With HSE06, we obtain for NbCo2Al3 (P4/mmm) a D(E) averaged from about 0.2 eV below to about 0.2 eV above E_F of 0.242 states/eV per atom.
With MACE-MPA-0 (machine-learned potential), we obtain for Fe4Ni8In3Ga (Pm-3m) a ΔH_f of -0.04 eV per atom.